First-principles data

| crystal | space group | case | functional | remark | result |
|---|---|---|---|---|---|
| MoNi3 | #59 | on the lattice of TaNi3 | PBEsol | - | mean distance to the nearest neighbour 2.518 Å; mean distance from the Mo site to its 12 nearest neighbours 2.564 Å |
| ordered AlP0.25As0.75 | #25 | +3% biaxial strain in the (001) plane | r2SCAN+D3(BJ) | - | electron effective mass 0.35 electron masses |
| HfVN2 | #187 | - | LDA | doubtful: it includes the strain energy of another functional's geometry | formation energy -1.55 eV per atom |
| W2ReS6 | - | ultrathin sheet | PBEsol | - | work function 4.00 eV |